formula  case  theory  remark  result
α-cristobalite SiO2(101) slab terminated by 4.9 single Si–OH groups per nm² of surface  etch step (*O)3Si(SH) + HF(g) + H2O(g) → (*O)3SiF + H2O(g) + H2S(g) (HF replacing SH, with H2O as the proton's relay), supercell cross-section 1.63 nm²  HSE06-D3(BJ)//r2SCAN+rVV10  r2SCAN+rVV10 missed its lab check on barriers  intrinsic activation barrier (referenced to the adsorbed reactants) 1.41 eV
(2×1)-reconstructed Si(100) carrying one I on every dimer atom  etch step (*Si)2(*SiI)SiI → the surface without it + SiI2(g) (SiI2 leaving, with its neighbour's I), 1.18 nm^2 surface supercell  rev-vdW-DF2//r2SCAN+rVV10  r2SCAN+rVV10 missed its lab check on barriers; for the first to leave a perfect terrace; includes the strain of a crowded layer; the saddle may be that of another motion  activation energy E_a 3.65 eV